Calculated properties

| Formula | Space group | System | Theory | Remark | Density of states within about 0.4 eV of the Fermi level [states/eV per atom] | Spin polarisation near the Fermi level [%] | Largest spin moment on one atom [μB] |
|---|---|---|---|---|---|---|---|
| L12 FePd3 | Pm-3m | Rh substituting for Pd, 1 in 24 | HSE03 | - | 0.444 | -34.12 | 3.827 |
| Ba6Os2N6O | R-3 | - | HISS | doubtful: the cell isn't fully relaxed | 0.304 | 60.98 | 0.531 |